Calculated properties

MACE-MPA-0 (machine-learned potential) gives In1 N4 Sc1 Y2 (space group P4/mmm, no. 123) (+3% biaxial strain in the (001) plane) a lowest optical phonon at the zone centre (negative if imaginary) of -195.0 cm⁻¹. PET-OMat-S (machine-learned potential) gives Al1 As2 In2 N1 (space group I-4m2, no. 119) a lowest optical phonon at the zone centre (negative if imaginary) of 60.88 cm⁻¹. r²SCAN gives Li1 Rh2 Zr1 (space group P4/mmm, no. 123) (+3.6% shear strain between [110] and [001]) a lowest optical phonon at the zone centre (negative if imaginary) of 119.7 cm⁻¹. r²SCAN predicts that SrAg2In (space group F-43m) has a lowest optical phonon at the zone centre (negative if imaginary) of 56.59 cm⁻¹.